Calculated properties

DFT (r2SCAN) predicts that germanium-site tungsten (W_Ge) (6-fold site) in γ-Ge3N4 (space group Fd-3m, cubic) (site fraction 1/24) has a substitution energy of 1.32 eV.
SevenNet-0 (machine-learned potential) predicts that indium-site silver (Ag_In) in corundum-type In2S3 (site fraction 1/16) has a substitution energy of 1.76 eV.